Computed values

Task: estimate the ωB97M-V//ωB97X-D3(BJ) result for the gas-phase dissociative electron attachment e⁻ + CrO2H(OiPr) → CrO2(OiPr)⁻ + H (remark: not checked against measurements; the double hybrid and the other functionals disagree).
Answer: thermochemical threshold energy at 0 K -0.52 eV

Task: estimate the ωB97M-V//ωB97X-D3(BJ) result for the gas-phase dissociative ionization e⁻ + GaH2(NMe3) → GaH2⁺ + NMe3 + 2 e⁻ (remark: not checked against measurements).
Answer: thermochemical threshold energy at 0 K 7.85 eV

Task: estimate the r²SCAN-D4//ωB97X-D3(BJ) result for dissociative ionization of gas-phase AsH<sub>3</sub> by electron impact to give AsH<sub>2</sub>⁺ + H + 2e⁻.
Answer: thermochemical threshold energy at 0 K 12.72 eV

Task: estimate the PBE0-D3(BJ)//ωB97X-D3(BJ) result for dissociative electron ionisation of an isolated IrCl2Br molecule into IrCl2⁺, atomic bromine and 2 outgoing electrons (remark: not checked against measurements).
Answer: thermochemical threshold energy at 0 K 11.90 eV

Task: estimate the CCSD(T)//ωB97X-D3(BJ) result for Cl⁺ fragment ion production via e⁻ + ZnHCl → ZnH + Cl⁺ + 2e⁻ in the gas phase (remark: not checked against measurements).
Answer: thermochemical threshold energy at 0 K 17.61 eV

Q: What does ωB97M-V//ωB97X-D3(BJ) give for gas-phase dissociative electron capture by [SiCl<sub>2</sub>(py)] producing Cl⁻ and neutral [SiCl(py)] (py: pyridine) (remark: not checked against measurements)?
A: The thermochemical threshold energy at 0 K is 0.59 eV.

Q: What does B2GP-PLYP-D3(BJ)//ωB97X-D3(BJ) give for the gas-phase dissociative electron attachment e⁻ + c-C5HF7 → C5HF6 (SMILES F[C]1C(F)=CC(F)(F)C1(F)F) + F⁻ (parent molecule: 1,3,3,4,4,5,5-heptafluorocyclopentene) (remark: not checked against measurements)?
A: The thermochemical threshold energy at 0 K is 1.07 eV.

Task: estimate the B2GP-PLYP-D3(BJ)//ωB97X-D3(BJ) result for the gas-phase DEA reaction ZrCl<sub>2</sub>(NH<sub>2</sub>) + e⁻ → ZrCl(NH<sub>2</sub>)⁻ + Cl (remark: not checked against measurements).
Answer: thermochemical threshold energy at 0 K 4.50 eV